According to DFT (PBE), Be3ZnSSe3 (No. 160) has a harmonic average of the effective mass of holes over crystal directions of 0.402 mₑ, an isotropic shear modulus μ (Hill approximation) of 46.16 GPa, an E_VRH of 114.6 GPa, a C11 of 141.9 GPa, a C12 of 42.56 GPa and a C13 of 36.01 GPa. At the DFT (PBE) level, GaB5As6 (No. 8) shows a harmonic average of the effective mass of holes over crystal directions of 0.263 mₑ. According to r2SCAN+D3(BJ), rock-salt strontium selenide (No. 225) has a harmonic average of the effective mass of holes over crystal directions of 0.457 mₑ. At the DFT (PBE) level, Pb2SnS2Se (No. 8) (remark: doubtful) shows a harmonic average of the effective mass of holes over crystal directions of 0.204 mₑ. According to DFT-LDA, Sc4InN5 (Immm) has a harmonic average of the effective mass of holes over crystal directions of 0.459 mₑ. At the DFT (PBE) level, La2ScInO6 (No. 14) shows a harmonic average of the effective mass of holes over crystal directions of 1.281 mₑ. At the rVV10 level, MnCrAl2O4Cl4 (No. 42) (remark: doubtful: the gap is so narrow that the bands may be inverted) shows a harmonic average of the effective mass of holes over crystal directions of 1.829 mₑ. According to MS2, an isolated sheet of r-boron nitride (No. 160) (4-layer-thick film) has a harmonic average of the effective mass of holes over crystal directions of 1.173 mₑ. At the PBE+D3(BJ) level, an isolated sheet of silicon disulfide (No. 14) (2-layer-thick film) shows a harmonic average of the effective mass of holes over crystal directions of 1.190 mₑ. According to optB88-vdW, WMo2S3Se3 (Cm) has a harmonic average of the effective mass of holes over crystal directions of 0.745 mₑ. According to r2SCAN meta-GGA, ZnCd7Te8 (No. 156) has a harmonic average of the effective mass of holes over crystal directions of 0.256 mₑ. At the MS2 level, Al6GaBAs8 (No. 156) shows a harmonic average of the effective mass of holes over crystal directions of 0.263 mₑ. At the DFT (PBE) level, Cs2PdHgI6 (I4/mmm) (remark: doubtful) shows a harmonic average of the effective mass of holes over crystal directions of 1.309 mₑ. At the r2SCAN+rVV10 level, an isolated sheet of Sn2GeZnO4 (No. 6) (1L) shows a harmonic average of the effective mass of holes over crystal directions of 4.704 mₑ. At the DFT (PBEsol) level, CdSnO3 (C2/m) (remark: doubtful) shows a harmonic average of the effective mass of holes over crystal directions of 3.503 mₑ. At the DFT (PBE) level, TiZrO4 (P4/nbm) (remark: doubtful) shows a harmonic average of the effective mass of holes over crystal directions of 2.815 mₑ. At the SCAN level, hafnium orthosilicate (No. 65) shows a harmonic average of the effective mass of holes over crystal directions of 1.725 mₑ. At the DFT (PBEsol) level, InAlS3 (No. 161) shows a harmonic average of the effective mass of holes over crystal directions of 0.650 mₑ. According to PBE+D3(BJ), Zr2TiSnN4Cl4 (No. 42) (remark: doubtful) has a harmonic average of the effective mass of holes over crystal directions of 0.603 mₑ. At the DFT (PBEsol) level, 1T-hafnium disulphide (No. 164) shows a harmonic average of the effective mass of holes over crystal directions of 0.781 mₑ. At the rev-vdW-DF2 level, an isolated sheet of molybdite (molybdic oxide) (1L) shows a harmonic average of the effective mass of holes over crystal directions of 1.194 mₑ. According to DFT (PBEsol), MgZn4S2O3 (Cm) (remark: doubtful) has a harmonic average of the effective mass of holes over crystal directions of 0.699 mₑ. According to DFT (PBEsol), ScIn2AlN4 (No. 10) has a harmonic average of the effective mass of holes over crystal directions of 0.450 mₑ, an isotropic shear modulus μ (Hill approximation) of 117.7 GPa, an E_VRH of 295.9 GPa, a Poisson's ratio (Hill) of 0.257, a polycrystalline longitudinal sound velocity of 7.373 km/s and a polycrystalline transverse sound velocity of 4.216 km/s. According to r2SCAN meta-GGA, Pb4CdTe5 (No. 87) (remark: doubtful: the gap is so narrow that the bands may be inverted) has a harmonic average of the effective mass of holes over crystal directions of 0.215 mₑ. According to r2SCAN meta-GGA, a sheet of Mo2S3Se (Pm) (2 layers) has a harmonic average of the effective mass of holes over crystal directions of 1.135 mₑ. At the GLLB-SC level, an isolated sheet of In2SeS (No. 156) (4-layer-thick film) shows a harmonic average of the effective mass of holes over crystal directions of 2.205 mₑ. At the PBE+D3(BJ) level, a sheet of GeAsSe (Pnna) (2 layers) shows a harmonic average of the effective mass of holes over crystal directions of 1.081 mₑ. At the r2SCAN+D3(BJ) level, a sheet of tetradymite (Bi2Te2S) (R-3m) (1 layer) shows a harmonic average of the effective mass of holes over crystal directions of 0.347 mₑ. According to DFT (PBE), BiSi2NbO8 (No. 119) has a harmonic average of the effective mass of holes over crystal directions of 0.591 mₑ. According to RPBE+D3, K4BePAs (No. 160) (remark: doubtful) has a harmonic average of the effective mass of holes over crystal directions of 2.838 mₑ. According to DFT (PBEsol), magnesium hafnate (No. 12) has a harmonic average of the effective mass of holes over crystal directions of 2.012 mₑ. According to r2SCAN meta-GGA, Li3LaCSe (No. 156) has a harmonic average of the effective mass of holes over crystal directions of 1.230 mₑ.